Computed values

hydroxylated monoclinic HfO2(-111), with 2.3 terminal OH and 2.3 bridging OH per nm², loss peak (mostly the O-H stretch of OH bonded to two Hf) in the infrared difference spectrum (after less before, reacting groups only, field normal to the surface, 20 cm-1 line width) of the step O-H* + O-HfCl3* → (O)2HfCl2* + HCl (earlier: HfCl4 binds at O-H and loses Cl as HCl), 1.3 nm² cell by r²SCAN+rVV10 (remark: such values missed their lab check in r2SCAN+rVV10; the product may have lower forms) -> harmonic wavenumber 3787 cm^-1
Si(100)-(2×1), with one OH and one H on each dimer, and every OH on the same side of the row, band of the Si-O stretch of OH bonded to Si (one mode per cell) at the reacting site after the step O-H* + Hf(NEtMe)4 → O-Hf(NEtMe)3* + HNEtMe, 1.2 nm² cell by rev-vdW-DF2 (remark: the product may have lower forms) -> harmonic wavenumber 819 cm^-1
α-cristobalite SiO2(101) surface with 4.9 single silanol groups per nm², band of the bend of OH bonded to Si (the 3rd highest in wavenumber of 3 such; 3 modes per cell) at the reacting site after the step O-H* + Hf(OMe)4 → O-Hf(OMe)3* + MeOH, in-plane cell area of 1.6 nm² by r²SCAN+rVV10 (remark: such values missed their lab check in r2SCAN+rVV10; the product may have lower forms) -> intensity-weighted band center in the harmonic approximation 904 cm^-1, harmonic wavenumber after deuteration (H → D) 679 cm^-1
NH2/NH-terminated β-Si3N4(0001) (6.0 NH2 nm⁻², 6.0 NH nm⁻²), band of the wag of NH2 bonded to Hf and Si (one mode per cell) at the reacting site after the step N-H* + Hf(NMe2)4 → N-Hf(NMe2)3* + HNMe2, in-plane cell area of 1.5 nm² by rev-vdW-DF2 (remark: such values missed their lab check in r2SCAN+rVV10; the product may have lower forms) -> harmonic wavenumber 820 cm^-1